Calculated properties

crystal, symmetry, case, functional, remark, result
OsSi, Pm-3m, interstitial C next to a vacancy of Os, r2SCAN meta-GGA, not checked against measurements, ΔE_f relative to the most stable C site (Os-rich limit set by E_f = 0 for a native defect) 1.69 eV; ΔE_f relative to the most stable C site (Si-rich limit set by E_f = 0 for a native defect) 0.00 eV; relative formation energy of C (most stable site = 0) at chemical potentials midway between the two limits 0.10 eV
tetragonal Al3Ti, "I4/mmm, #139", "vacancy-C pair (V_Al–C_i), Al vacancy at Wyckoff 2b, D0_22 structure", DFT (PBEsol), not checked against measurements, ΔE_f relative to the most stable C site (Al-rich limit set by E_f = 0 for a native defect) 2.22 eV; ΔE_f relative to the most stable C site (Ti-rich limit set by E_f = 0 for a native defect) 1.59 eV; relative formation energy of C (most stable site = 0) at chemical potentials midway between the two limits 1.91 eV